First-principles data

Within rev-vdW-DF2//r²SCAN+rVV10, the reaction Zr(tfac)* + 3 F* → Zr vacancy + ZrF3(tfac)(g) (tfac = trifluoroacetylacetonate) at a top Zr atom (originally bonded to 6 F) on (100)-oriented β-ZrF4 surface (1.54 nm² cell) (remark: not checked against measurements) is found to have a desorption energy (E_des) of the etch product of 3.17 eV.
Within r²SCAN+rVV10, the reaction Hf(CH3COO)3* + F* → Hf vacancy + HfF(CH3COO)3(g) at a top Hf atom (originally bonded to already come out onto the surface, 6.3 Å from its site, and has 6 F) on fluorinated monoclinic HfO2(-111), with 18.3 F per nm² (in a rebuilt form of the surface, 1.31 nm² cell) (remark: not checked against measurements; includes a rearrangement of the surface; the surface has many rebuilt forms, and lower ones may exist; the surface is metastable, as it has a lower form) is found to have a desorption energy (E_des) of the etch product of 4.36 eV.
Within r²SCAN+rVV10, the reaction ZnCl2(PMe3)* + 2 H* (on O) → Zn vacancy holding 2 H + ZnCl2(PMe3)(g) at a top Zn atom (originally bonded to 3 O) on bare wurtzite ZnO(10-10) (1.34 nm² cell) (remark: not checked against measurements; a state may be metastable) is found to have a desorption energy (E_des) of the etch product of 3.40 eV.
Within rev-vdW-DF2//r²SCAN+rVV10, the reaction Hf(Me2amd)* + 3 F* → HfF3(Me2amd)(g) (Me2amd = N,N'-dimethylacetamidinate) at the added Hf atom (originally bonded to 6 F) on HfF4(100) slab with one more HfF4 unit (1.52 nm² cell) (remark: not checked against measurements) is found to have a desorption energy (E_des) of the etch product of 2.13 eV.
Within r²SCAN+rVV10, the reaction Al(Me2amd)3* → Al vacancy + Al(Me2amd)3(g) (Me2amd = N,N'-dimethylacetamidinate) at a top Al atom (originally bonded to 2 O and 2 F) on amorphous Al2O3 with 7.2 F/nm² (1.11 nm² cell) (remark: not checked against measurements; crowded by its periodic images; one patch of a glass that a learned potential made; the surface is metastable, as it has a lower form) is found to have a desorption energy (E_des) of the etch product of 3.09 eV.
The reaction Al(hfac)2* + F* → Al vacancy + AlF(hfac)2(g) at a top Al atom (originally bonded to 5 F) on glassy AlF3 (1.39 nm² cell) was studied in ωB97M-V//r²SCAN+rVV10 (remark: not checked against measurements; crowded by its periodic images; one site of one small amorphous model), where its desorption energy (E_des) of the etch product equals 3.83 eV.
The reaction HfBr2* + 2 F* → Hf vacancy + HfF2Br2(g) at a top Hf atom (originally bonded to 6 F) on (100) facet of HfF4 (1.52 nm² cell) was studied in HSE06-D3(BJ)//r²SCAN+rVV10 (remark: not checked against measurements; a state may be metastable), where its desorption energy (E_des) of the etch product equals 3.06 eV.
Within HSE06-D3(BJ)//r²SCAN+rVV10, the reaction LaH3* → La vacancy + LaH3(g) at a top La atom (originally bonded to 9 F) on (0001) facet of LaF3 (1.33 nm² cell) (remark: not checked against measurements) is found to have a desorption energy (E_des) of the etch product of 6.66 eV.
The reaction Ga(NH3)2* + 3 F* → Ga vacancy + GaF3(NH3)2(g) at a top Ga atom (originally bonded to 3 F and 2 O) on surface-fluorinated β-Ga2O3(010), 11.6 F nm⁻² (1.37 nm² cell) was studied in r²SCAN+rVV10 (remark: not checked against measurements; a state may be metastable; the surface is metastable, as it has a lower form), where its desorption energy (E_des) of the etch product equals 4.80 eV.
Within ωB97M-V//r²SCAN+rVV10, the reaction Ni(OiPr)2* → Ni vacancy + Ni(OiPr)2(g) at a top Ni atom (originally bonded to 5 Cl) on NiCl2(10-14) (1.44 nm² cell) (remark: not checked against measurements) is found to have a desorption energy (E_des) of the etch product of 3.92 eV.
Within r²SCAN+rVV10, the reaction In(acac)3* + 3 H* (on O) → In vacancy holding 3 H + In(acac)3(g) at a top In atom (originally bonded to 5 O) on bare bixbyite-type In2O3(111) (1.78 nm² cell) (remark: not checked against measurements; a state may be metastable; crowded by its periodic images) is found to have a desorption energy (E_des) of the etch product of 3.45 eV.
Within rev-vdW-DF2//r²SCAN+rVV10, the reaction GaI* + 2 F* → Ga vacancy + GaF2I(g) at a top Ga atom (originally bonded to 5 F) on GaF3(01-12) at its fivefold site (2.01 nm² cell) (remark: not checked against measurements; a state may be metastable) is found to have a desorption energy (E_des) of the etch product of 3.50 eV.